DFT results

InPbSi in P63/mmc
functional: DFT (LDA)
mean density of states in a window of roughly ±0.2 eV centred on EF: 0.401 states/eV per atom